Calculations on CaRhCu4 [F-43m] with r2SCAN meta-GGA yield an unscreened free-carrier plasma energy ħω_p of 3.52 eV, a lowest plasmon excitation energy of 8.84 eV, a LSPR quality factor −ε′/ε″ (λ = 633 nm) of 0.48, a solar absorptance of an opaque sample of 35 %, a luminous transmittance T_lum for a 10 nm thin film of 21 % and an interband ε2 averaged over 800–2500 nm of 49.
Calculations on Y3Ni2Al6 [Im-3m] with r2SCAN meta-GGA yield an unscreened free-carrier plasma energy ħω_p of 2.19 eV, a lowest plasmon excitation energy of 15.01 eV, a LSPR quality factor −ε′/ε″ (λ = 633 nm) of 0.09, a solar absorptance of an opaque sample of 42 %, a luminous transmittance T_lum for a 10 nm thin film of 21 % and an interband ε2 averaged over 800–2500 nm of 42.
With r2SCAN meta-GGA, we obtain for SrCaPd2In4 [Amm2] an unscreened free-carrier plasma energy ħω_p of 4.40 eV, a smallest principal Drude plasma energy ħω_p of 3.85 eV, a lowest plasmon excitation energy of 11.13 eV, a LSPR quality factor −ε′/ε″ (λ = 633 nm) of 0.14, a solar absorptance of an opaque sample of 40 % and a luminous transmittance T_lum for a 10 nm thin film of 27 %.
With r2SCAN meta-GGA, we obtain for Rh4In3Ga [P4/mmm] an unscreened free-carrier plasma energy ħω_p of 4.97 eV, a smallest principal Drude plasma energy ħω_p of 4.74 eV, a lowest plasmon excitation energy of 12.14 eV, a solar absorptance of an opaque sample of 45 %, a luminous transmittance T_lum for a 10 nm thin film of 31 % and a hyperbolic bandwidth of 0.00 eV.
With r2SCAN+rVV10, we obtain for BaSn3As3 [R-3] an unscreened free-carrier plasma energy ħω_p of 1.84 eV, a smallest principal Drude plasma energy ħω_p of 0.68 eV, a lowest plasmon excitation energy of 12.60 eV, a solar absorptance of an opaque sample of 63 %, a luminous transmittance T_lum for a 10 nm thin film of 41 % and a hyperbolic bandwidth of 0.16 eV.
Calculations on Hf2Ir5Ga [Pbam] with r2SCAN meta-GGA yield an unscreened free-carrier plasma energy ħω_p of 2.44 eV, a smallest principal Drude plasma energy ħω_p of 2.17 eV, a lowest plasmon excitation energy of 15.23 eV, a solar absorptance of an opaque sample of 46 %, a luminous transmittance T_lum for a 10 nm thin film of 18 % and a hyperbolic bandwidth of 0.00 eV.
Calculations on SrY4Al5 [P4/mmm] with r2SCAN meta-GGA yield an unscreened free-carrier plasma energy ħω_p of 3.38 eV, a smallest principal Drude plasma energy ħω_p of 2.34 eV, a lowest plasmon excitation energy of 12.92 eV, a LSPR quality factor −ε′/ε″ (λ = 633 nm) of 0.11, a solar absorptance of an opaque sample of 42 % and a luminous transmittance T_lum for a 10 nm thin film of 18 %.
Calculations on SrMgIr2Ga2 [P-3m1] with r2SCAN meta-GGA yield an unscreened free-carrier plasma energy ħω_p of 4.16 eV, a smallest principal Drude plasma energy ħω_p of 1.91 eV, a lowest plasmon excitation energy of 14.51 eV, a LSPR quality factor −ε′/ε″ (λ = 633 nm) of 0.19, a solar absorptance of an opaque sample of 43 % and a luminous transmittance T_lum for a 10 nm thin film of 30 %.
Calculations on TiTaP2 [P-3m1] with r2SCAN meta-GGA yield an unscreened free-carrier plasma energy ħω_p of 4.26 eV, a smallest principal Drude plasma energy ħω_p of 4.07 eV, a lowest plasmon excitation energy of 20.75 eV, a solar absorptance of an opaque sample of 44 %, a luminous transmittance T_lum for a 10 nm thin film of 24 % and a hyperbolic bandwidth of 0.00 eV.
Calculations on Y2AgZn3 [Fmmm] with r2SCAN meta-GGA yield an unscreened free-carrier plasma energy ħω_p of 4.64 eV, a smallest principal Drude plasma energy ħω_p of 4.19 eV, a lowest plasmon excitation energy of 12.70 eV, a LSPR quality factor −ε′/ε″ (λ = 633 nm) of 0.94, a solar absorptance of an opaque sample of 34 % and a luminous transmittance T_lum for a 10 nm thin film of 46 %.
With r2SCAN meta-GGA, we obtain for BaInGa [P-6m2] an unscreened free-carrier plasma energy ħω_p of 2.99 eV, a smallest principal Drude plasma energy ħω_p of 1.77 eV, a lowest plasmon excitation energy of 9.97 eV, a solar absorptance of an opaque sample of 53 %, a luminous transmittance T_lum for a 10 nm thin film of 44 % and a hyperbolic bandwidth of 0.00 eV.
Calculations on W3Fe [Cmmm] with r2SCAN meta-GGA yield an unscreened free-carrier plasma energy ħω_p of 5.62 eV, a smallest principal Drude plasma energy ħω_p of 3.29 eV, a solar absorptance of an opaque sample of 37 %, a luminous transmittance T_lum for a 10 nm thin film of 17 %, a hyperbolic bandwidth of 0.00 eV and an interband ε2 averaged over 800–2500 nm of 47.
Calculations on VRh4Pt3 [I4/mmm] with r2SCAN meta-GGA yield an unscreened free-carrier plasma energy ħω_p of 5.21 eV, a smallest principal Drude plasma energy ħω_p of 3.82 eV, a LSPR quality factor −ε′/ε″ (λ = 633 nm) of 0.71, a solar absorptance of an opaque sample of 22 %, a luminous transmittance T_lum for a 10 nm thin film of 10 % and a hyperbolic bandwidth of 0.00 eV.
Calculations on BaCa3Pd8 [P3m1] with r2SCAN meta-GGA yield an unscreened free-carrier plasma energy ħω_p of 2.44 eV, a smallest principal Drude plasma energy ħω_p of 1.94 eV, a lowest plasmon excitation energy of 8.42 eV, a solar absorptance of an opaque sample of 45 %, a luminous transmittance T_lum for a 10 nm thin film of 25 % and a hyperbolic bandwidth of 0.00 eV.
Calculations on TaW4Mo3 [Pmmm] with r2SCAN meta-GGA yield an unscreened free-carrier plasma energy ħω_p of 6.97 eV, a lowest plasmon excitation energy of 15.48 eV, a LSPR quality factor −ε′/ε″ (λ = 633 nm) of 0.01, a solar absorptance of an opaque sample of 36 %, a luminous transmittance T_lum for a 10 nm thin film of 17 % and a hyperbolic bandwidth of 0.00 eV.
Calculations on perovskite-type TmRh3B with r2SCAN meta-GGA yield an unscreened free-carrier plasma energy ħω_p of 3.66 eV, a lowest plasmon excitation energy of 13.69 eV, a solar absorptance of an opaque sample of 48 %, a luminous transmittance T_lum for a 10 nm thin film of 16 % and an interband ε2 averaged over 800–2500 nm of 15.